Simulation summary

- ScGaAlN3 (No. 156), (0001) plane strained biaxially by +0.75%: PBEsol on HSE06 bands with spin–orbit coupling directionally averaged electron mobility at 300 K 206.0 cm² V⁻¹ s⁻¹, μn (∥ strain plane, avg., 300 K) 209.7 cm² V⁻¹ s⁻¹, out-of-plane electron mobility at 300 K under in-plane strain 198.7 cm² V⁻¹ s⁻¹, μp at 300 K (isotropic average) 103.6 cm² V⁻¹ s⁻¹, ⟨μh⟩ in the strained plane (300 K) 33.86 cm² V⁻¹ s⁻¹, hole mobility μh normal to the plane of strain at 300 K 243.2 cm² V⁻¹ s⁻¹
- NaLiCu2S2 (Imm2): TASK directionally averaged hole effective mass (harmonic mean) 0.437 m0
- L21 ZrPd2In: HSE06 lowest optical phonon frequency at Γ (imaginary shown as negative) 71.78 cm^-1
- MgCuGa (No. 189): optB86b-vdW formation enthalpy -0.16 eV per atom